Calculated properties

trigonal yttrium oxyfluoride, Rh incorporated on the Y sublattice (Rh<sub>Y</sub>)
functional: HSE06
shortest Rh–O separation, defect charge 0: 1.97 Å
displacement of Rh from the lattice site in charge state 0: 0.22 Å
shortest Rh–O separation, defect charge -1: 1.97 Å
displacement of Rh from the lattice site in charge state -1: 0.97 Å
shortest Rh–O separation, defect charge -2: 2.03 Å
displacement of Rh from the lattice site in charge state -2: 1.19 Å

MgZnO<sub>2</sub> (Pmc2<sub>1</sub>, orthorhombic), Rh incorporated on the Mg sublattice (Rh<sub>Mg</sub>), alloy with ordered site occupancies
functional: r2SCAN
remark: this charge state isn't settled
shortest Rh–O separation, defect charge +1: 2.03 Å
displacement of Rh from the lattice site in charge state +1: 0.30 Å

ferroelectric lithium niobate, Rh incorporated on the Li sublattice (Rh<sub>Li</sub>)
functional: DD-RSH-CAM
remark: this charge state isn't settled
shortest Rh–O separation, defect charge +6: 1.90 Å
displacement of Rh from the lattice site in charge state +6: 0.29 Å
shortest Rh–O separation, defect charge +3: 1.93 Å
displacement of Rh from the lattice site in charge state +3: 0.25 Å
shortest Rh–O separation, defect charge +2: 1.99 Å
displacement of Rh from the lattice site in charge state +2: 0.28 Å

rhombohedral barium titanate (R3m, rhombohedral), Rh incorporated on the Ti sublattice (Rh<sub>Ti</sub>)
functional: HSE06
shortest Rh–O separation, defect charge +2: 1.89 Å
displacement of Rh from the lattice site in charge state +2: 0.19 Å
shortest Rh–O separation, defect charge +1: 1.86 Å
displacement of Rh from the lattice site in charge state +1: 0.17 Å
shortest Rh–O separation, defect charge 0: 1.93 Å
displacement of Rh from the lattice site in charge state 0: 0.16 Å